{"formula": "amorphous InGaZnO4 (cooled at 3 K/ps)", "case": "Zn atom (with a share of the trapped electrons; neighbours O at 2.07, 2.12 and 2.16 Å; nearest metal Ga at 2.61 Å; 1.68 Å from the defect) at an O vacancy holding one H (charge -1; as H on metal; the missing O was bonded to 2 Ga and 1 Zn; nearest metals Ga at 1.6 Å, Zn at 1.7 Å, Ga at 2.1 Å, Ga at 3.1 Å and Zn at 3.5 Å)", "xc": "r²SCAN", "remark": "not checked against measurements; a learned potential made the glass; it may ionize in a larger cell; metals trap two of the electrons, and in HSE06 such forms are almost never as stable as charge +1; without the cell's charged background, about 0.2 eV higher per unit of positive charge; with the core hole its sign may differ", "initial-state Zn 1s core-level shift (CLS) from the mean Zn binding energy in the defect-free film [eV]": 0.73, "initial-state zinc 1s core-electron binding energy minus that of the same atom without the defect [eV]": 0.35}